DFT results

Compound, System, Theory, Normal stress at 0% strain [GPa], Normal stress at 3% strain [GPa], Normal stress at 6% strain [GPa], Normal stress at 9% strain [GPa], Normal stress at 12% strain [GPa], Normal stress at 12.75% strain [GPa]
H at an interstitial site in the Σ9(114)[11̄0] symmetric tilt grain boundary of bcc Mo, "one H atom per 0.21 nm² of boundary, pulled along its normal at 0 K with the lateral lattice held, 36-site bicrystal 4.5 Å across at its narrowest with boundaries 14 Å apart, strain counted from the clean bicrystal's length, tension positive", RPBE, -1.7, 8.0, 15.7, 21.4, 25.0, 25.4